When gaseous SnBrI2⁺ (singlet, cation of: bromodiiodotin) is calculated with ωB97X-D3(BJ), the zero-point energy is 0.063 eV.

We ran ωB97X-D3(BJ) on gaseous GaEt3 (name: triethylgallium (TEGa)) and found that its zero-point energy is 5.295 eV.

When gaseous C6F5⁺ (singlet, cation of: pentafluorophenyl radical) is calculated with ωB97X-D3(BJ) (remark: a ground state's spin is unsure), the zero-point energy is 1.295 eV.

We ran ωB97X-D3(BJ) on gaseous Mg(NH2)(NEtMe) (name: amido(ethylmethylamido)magnesium) and found that its zero-point energy is 3.644 eV.

We ran ωB97X-D3(BJ) on gaseous Mo(C2H4)(CO)⁻ (doublet, anion of: carbonyl(ethylene)molybdenum) (remark: a ground state's spin is unsure) and found that its zero-point energy is 1.628 eV.

When gaseous SiF4(PMe3)⁻ (doublet, in loosely held pieces, anion of: tetrafluoro(trimethylphosphine)silicon) is calculated with ωB97X-D3(BJ) (remark: the ion is at best metastable), the zero-point energy is 3.380 eV.

When gaseous SiF4(NMe3)⁻ (doublet, in loosely held pieces, anion of: tetrafluoro(trimethylamine)silicon) is calculated with ωB97X-D3(BJ) (remark: the ion is at best metastable), the zero-point energy is 3.593 eV.

We ran ωB97X-D3(BJ) on gaseous NbCl4(NCO) (name: tetrachloro(isocyanato)niobium) and found that its zero-point energy is 0.520 eV, its lowest harmonic wavenumber is 18 cm-1 and its highest harmonic wavenumber is 2322 cm-1.

When gaseous Sb(NH2)2⁺ (singlet, cation of: diamidoantimony) is calculated with ωB97X-D3(BJ), the zero-point energy is 1.414 eV, the lowest harmonic wavenumber is 241 cm-1 and the highest harmonic wavenumber is 3679 cm-1.

We ran ωB97X-D3(BJ) on gaseous NbF5(PH3)⁻ (doublet, anion of: pentafluoro(phosphine)niobium) and found that its zero-point energy is 0.993 eV.

When gaseous MoH⁺ (quintet, cation of: molybdenum monohydride) is calculated with ωB97X-D3(BJ), the zero-point energy is 0.123 eV and the harmonic wavenumber is 1991 cm-1.

We ran ωB97X-D3(BJ) on gaseous Fe(acac)⁺ (quintet, cation of: (acetylacetonato)iron) and found that its zero-point energy is 3.082 eV.